Calculated properties

TeSe3O8 (Ama2, #40) (uniaxial [010] strain of -2%) was studied in rVV10, where its volume equals 15.4 Å³/atom.

Pb2CaTe3 (Immm, #71) was studied in HSE06, where its computed band gap equals 1.62 eV.

Within PBEsol, Au2Na2Se3S (Amm2, #38) (remark: without LO-TO splitting) is found to have a top optical phonon of 307 cm-1.

Within HSE06, Na3IF2 (P-3m1, #164) (remark: without LO-TO splitting) is found to have a top optical phonon of 287 cm-1.

SnNaBr3 (Cmc2_1, #36) ((010) in-plane biaxial strain of +1.5%) was studied in rVV10, where its volume equals 32.6 Å³/atom.

MgScIrPt (F-43m) was studied in PBEsol, where its bulk modulus equals 158 GPa.

Within PBEsol, AuCu2Zn (I-4m2) is found to have an energy of formation of -0.13 eV/atom.

NiIr2 (P-3m1, #164) (uniaxial [11-20] strain of +1%) was studied in r2SCAN, where its mean transverse strain equals -0.259 %.

MgO (F-43m) was studied in r2SCAN, where its energy relative to the rocksalt structure equals 150.8 meV/atom.

Within r2SCAN, Bi2Se3 (P2_1/m, #11) ((100) in-plane biaxial strain of -4.5%) is found to have a longest distance from Bi to its first shell of neighbours of 3.185 Å and a strain normal to the (100) plane of 6.021 %.

Within HSE06, Al3GaAs3Sb (P3m1, #156) ((0001) in-plane biaxial strain of -2.4%) is found to have a strain normal to the (0001) plane of 1.069 %.

Within DSH, GaScN2 (Pmc2_1, #26) is found to have a computed band gap of 3.99 eV.